Calculated properties

Compound & Symmetry & Functional & Remark & Result \\
\hline
rock-salt InN & Fm-3m & MACE-MPA-0 (machine-learned potential) & - & ΔE (vs. R3m phase) 208.7 meV atom⁻¹ \\
intermetallic La$_{2}$AuCu & Pmc2$_{1}$ & PET-MAD-S 1.6 (machine-learned potential) & doubtful: it relaxed to a cell whose proportions differ from the given one's by over 8% & lowest Γ-point phonon frequency excluding acoustic modes (imaginary reported as negative) 47.95 1/cm \\